Calculated properties

Task: estimate the B2GP-PLYP-D3(BJ)//ωB97X-D3(BJ) result for gaseous InEtCl (name: chloro(ethyl)indium) (remark: not checked against measurements).
Answer: vertical IP 7.70 eV, adiabatic ionisation energy 6.82 eV, VEA 1.60 eV, adiabatic electron affinity EA_ad 2.02 eV and negative-ion vertical detachment energy 2.23 eV